compound	system	functional	remark	In 3d chemical shift in binding energy, referenced to the average of all In sites in the defect-free film [eV]
InGaZnO₄ (amorphous, quench rate = 3 K/ps)	In atom (with a share of the trapped electrons; neighbours O at 2.06, 2.21, 2.41 and 2.42 Å; nearest metal In at 2.85 Å; 2.13 Å from the defect) at an O vacancy holding one H (charge -1; as H on metal; the missing O was bonded to 2 In, 1 Ga and 1 Zn; nearest metals In at 1.3 Å, In at 2.1 Å, Ga at 2.3 Å, Zn at 2.7 Å and Ga at 3.4 Å)	LAK ΔSCF on r2SCAN geometries	not checked against measurements; a learned potential made the glass; metals trap two of the electrons, and in HSE06 such forms are almost never as stable as charge +1; without the cell's charged background, about 0.2 eV higher per unit of positive charge	-0.28